amorphous InGaZnO4 surface with 6.9 OH groups per nm², band of the symmetric Zn-O stretch of O bonded to Al and two Zn (mixed with the Zn-O stretch of OH bonded to two Zn; In-O stretch of OH bonded to Al and In; one mode per cell) at the reacting site after the step O-AlCl2* + H2O → O-AlCl(OH)* + HCl (earlier: AlCl3 monomer binds at O-H and loses Cl as HCl), slab model with a cell area of 1.2 nm² by PBEsol (remark: one small patch, and a learned potential made the glass; the product may have lower forms) => average length of the stretching bonds 1.926 Å
hydroxylated α-Al2O3(0001), with 15.3 bridging OH per nm², band of the Mo-F stretch of F bonded to Mo (one mode per cell) at the reacting site after the step O-H* + (O)2MoF4* → (O)3MoF3* + HF (earlier: MoF6 binds at O-H and loses F as HF, then the grafted group loses F as HF to another O-H), 1.4 nm² cell by r²SCAN+rVV10 (remark: the product may have lower forms) => average length of the stretching bonds 1.875 Å, Cartesian IFC between the bonded atoms in the bond direction 20.3 eV/Å²
clean (001) surface of Si0.25Ge0.75, 2×1-reconstructed, band of the symmetric P-H stretch of PH2 bonded to Si (one mode per cell) at the reacting site after the step PH3(g) → PH2* + H* (at the two atoms of one dimer (bare Si and bare Si)), slab model with a cell area of 2.5 nm² by rev-vdW-DF2 (remark: the product may have lower forms) => average length of the stretching bonds 1.438 Å
amorphous SiO2 surface with 4.1 OH groups per nm², band of the Si-O stretch of OH bonded to Hf and Si (one mode per cell) at the reacting site before the step (O)2HfCl2* + H2O → (O)2HfCl(OH)* + HCl (earlier: HfCl4 binds at O-H and loses Cl as HCl, then the grafted group loses Cl as HCl to another O-H), slab model with a cell area of 1.5 nm² by PBEsol (remark: one small patch, and a learned potential made the glass) => average length of the stretching bonds 1.689 Å
clean Ru(0001), band of the antisymmetric Ru-O stretch of O bonded to three Ru (2 modes per cell) at the reacting site after the step OMe* → O* + CH3* (earlier: OMe is adsorbed alone), slab model with a cell area of 1.0 nm² by r²SCAN+rVV10 (remark: the product may have lower forms) => average length of the stretching bonds 1.993 Å, Cartesian IFC between the bonded atoms in the bond direction 9.4 eV/Å²
OH-terminated 4H-SiC(0001) (one OH per surface Si atom), band of the O-H stretch of hydrogen-bonded OH bonded to Si (the 2nd highest in wavenumber of 3 such; one mode per cell) at the reacting site after the step O-H* + Hf(NMe2)4 → O-Hf(NMe2)3* + HNMe2, slab model with a cell area of 1.0 nm² by rev-vdW-DF2 (remark: an idealized termination; the product may have lower forms) => average length of the stretching bonds 0.992 Å
hydroxylated (-111)-oriented monoclinic HfO2 surface with 2.3 × 10¹⁴ terminal and 2.3 × 10¹⁴ bridging OH per cm², band of the antisymmetric C-H stretch of CH3 bonded to Al (2 modes per cell) at the reacting site after the step O-H* + AlMe3 → O-AlMe2* + CH4, slab model with a cell area of 1.3 nm² by PBEsol (remark: the product may have lower forms) => average length of the stretching bonds 1.105 Å
hydroxylated (-111)-oriented monoclinic ZrO2 surface with 4.5 × 10¹⁴ bridging OH/cm², band of the Hf-O stretch of O bonded to Hf and three Zr (mixed with the Zr-O stretch of O bonded to Hf and three Zr; Zr-O stretch of O bonded to Hf and Zr; one mode per cell) at the reacting site before the step O-H* + O-HfCl3* → (O)2HfCl2* + HCl (earlier: HfCl4 binds at O-H and loses Cl as HCl), slab model with a cell area of 1.3 nm² by r²SCAN+rVV10 => average length of the stretching bonds 2.097 Å, Cartesian IFC between the bonded atoms in the bond direction 6.2 eV/Å²
clean Ir(111), band of the Ir-H stretch of IrH bonded to 9 Ir (one mode per cell) at the reacting site after the step Pt(MeCp)Me3 → C9H15Pt* + H* (Pt(MeCp)Me3 dissociates at a C-H bond of the ring's methyl), slab model with a cell area of 1.0 nm² by rev-vdW-DF2 (remark: the product may have lower forms) => average length of the stretching bonds 1.609 Å
zinc-blende ZnS(110), with one H2S for each top Zn, a third of them split into SH and H, band of the Zn-S stretch of SH bonded to Zn (one mode per cell) at the reacting site before the step S-H* + MoO2Cl2 → S-MoO2Cl* + HCl, 1.2 nm² cell by PBEsol => average length of the stretching bonds 2.287 Å
clean W(110), band of the W-O stretch of O bonded to Mo and W (mixed with the Mo-O stretch of O bonded to Mo and W; one mode per cell) at the reacting site after the step MoOCl4 → MoOCl3* + Cl*, slab model with a cell area of 1.1 nm² by r²SCAN+rVV10 (remark: the product may have lower forms) => average length of the stretching bonds 1.879 Å, Cartesian IFC between the bonded atoms in the bond direction 15.8 eV/Å²
otherwise hydrogen-terminated Si(110) surface, band of the Si-H stretch of SiH bonded to Ge and two Si (one mode per cell) at the reacting site after the step Br* + H* → HBr(g) (at two bonded surface atoms (Ge-Br and Ge-H)), slab model with a cell area of 1.3 nm² by rev-vdW-DF2 (remark: the product may have lower forms) => average length of the stretching bonds 1.511 Å
β-Si3N4(0001) with 6.0 NH2 and 6.0 NH per nm², band of the symmetric N-H stretch of NH2 bonded to Si (one mode per cell) at the reacting site after the step Ru(dmbd)(CO)3 → Ru(dmbd)(CO)2* + CO (dmbd = 2,3-dimethylbutadiene), 1.5 nm² cell by r²SCAN+rVV10 (remark: the product may have lower forms) => average length of the stretching bonds 1.014 Å, Cartesian IFC between the bonded atoms in the bond direction 41.1 eV/Å²
clean Ag(111), band of the antisymmetric Ag-N stretch of N bonded to two Ag and two C (mixed with the torsion of CH3 bonded to N; skeletal bend at N bonded to two Ag and two C; one mode per cell) at the reacting site after the step SiMe3(NMe2) → SiMe3* + NMe2*, slab model with a cell area of 1.2 nm² by PBEsol (remark: the product may have lower forms) => average length of the stretching bonds 2.258 Å
H/Si0.5Ge0.5(100)-(2×1) with two H per dimer (one on each atom), band of the antisymmetric Hf-N stretch of N bonded to two C and Hf (mixed with the rock of CH3 bonded to N; symmetric N-C stretch of CH3 bonded to N; 2 modes per cell) at the reacting site after the step Si-H* + Hf(NMe2)4 → Si-Hf(NMe2)3* + HNMe2, slab model with a cell area of 1.2 nm² by rev-vdW-DF2 (remark: one random arrangement of the alloy; the product may have lower forms) => average length of the stretching bonds 2.017 Å
bare rutile SnO2(110), band of the antisymmetric Sn-O stretch of O bonded to Mo and three Sn (mixed with the Sn-O stretch of O bonded to Mo and Sn; the lower in wavenumber of 2 such; one mode per cell) at the reacting site after the step MoO2Cl2 → MoO2Cl* + Cl*, slab model with a cell area of 1.3 nm² by rev-vdW-DF2 (remark: the product may have lower forms) => average length of the stretching bonds 2.108 Å
germanium (001) (clean, 2x1 reconstruction), band of the Ge-H stretch of GeH bonded to three Ge (one mode per cell) at the reacting site after the step GeH4(g) → GeH3* + H* (at the two atoms of one dimer (bare Ge and bare Ge)), slab model with a cell area of 2.6 nm² by rev-vdW-DF2 (remark: the product may have lower forms) => average length of the stretching bonds 1.562 Å
bare Rh(111), band of the antisymmetric C-H stretch of CH3 bonded to Al and Rh (2 modes per cell) at the reacting site after the step AlMe3 → AlMe2* + Me*, 1.0 nm² cell by rev-vdW-DF2 (remark: the product may have lower forms) => average length of the stretching bonds 1.107 Å
clean Mo(110), band of the antisymmetric C-H stretch of CH3 bonded to Si (2 modes per cell) at the reacting site before the step Cl* + SiMe3* → SiMe3Cl (earlier: SiMe3Cl dissociates at its bond to Cl), slab model with a cell area of 1.1 nm² by rev-vdW-DF2 => average length of the stretching bonds 1.102 Å